Computed values

Ag4TiSe4 (space group I-42m) by r2SCAN → lowest optical phonon at the zone centre (negative if imaginary) 14.64 cm⁻¹